Simulation summary

O vacancy with added H near the amorphous Al2O3/amorphous InGa3Zn2O8 interface, a-InGa3Zn2O8 side of interface 1, d = 4.9 Å | TASK (remark: one site in one model; shallow levels aren't counted; the passivant doesn't stay bonded at the defect; includes a wider rearrangement of the stack; its depth differs with its charge) | stable defect charge at E_F − E_V = 0, with E_V that of a-InGa3Zn2O8: 3 e | defect charge state with the Fermi level at the conduction band edge of amorphous InGa3Zn2O8: 1 e
pseudomorphic Ag/ML-MoS2, where ML denotes a single layer of MoS2, 2 ML coverage | r2SCAN+rVV10 | work function Φ: 4.55 eV | shortest interfacial bond length to substrate S: 2.58 Å | mean Bader charge per first-layer atom: 0.09 e | size of the outermost atomic layer's Hirshfeld spin moment, per atom: 0.00 Bohr magnetons | d-band centre of the outermost atomic layer, referenced to the Fermi energy: -4.18 eV
amorphous InGaZnO4, O atom (bonded to 1 Ga and 3 Zn at 1.92 to 2.06 Å), defect-free quenched configuration #6 | DFT (r2SCAN) (remark: such values missed their lab check; a learned potential made the glass) | C_Q (e²qQ/h) of ¹⁷O: -1.01 MHz | η (EFG): 0.85
the reaction cyclo[CH(SiCl2)CHCHCHCH]* → (Cp)* + SiCl2* on Co/Si-terminated CoSi(100) | RPBE//rev-vdW-DF2 (remark: not checked against measurements) | reaction energy with each species adsorbed separately: 0.22 eV